crystal	space group	theory	result
BeCd2Te3	P3m1	PET-OMat-S (machine-learned potential)	average volume per atom 31.6 Å³ per atom
InGa4P5	No. 160	r²SCAN	lattice parameter along the a axis 3.916 angstrom; c-axis lattice parameter 48.15 angstrom; D_calc 4.274 g/cm³; avg. NN distance rNN 2.373 angstrom